DFT results

Calculations on rutile-type silicon dioxide with non-SCC DFTB (tight binding) yield a relative total energy (C2221 phase taken as zero) of 157.8 meV per atom.